DFT results

Compound; Space group; System; Method; DOS within ~0.2 eV of E_F [states/eV per atom]
VMo intermetallic; No. 221; (110) surface plane, film thickness 8.6 Å; LDA; 0.956